DFT results

Compound, Method, Remark, 0 K bond dissociation energy [eV]
gas-phase dissociation PtHMe3 → PtHMe2 + CH3, B2GP-PLYP-D3(BJ)//ωB97X-D3(BJ), not checked against measurements, 1.87
gas-phase dissociation Te(OEt)2 → Te(OEt) + OEt, r2SCAN-D4//ωB97X-D3(BJ), not checked against measurements; a structure keeps a stray imaginary mode, 2.16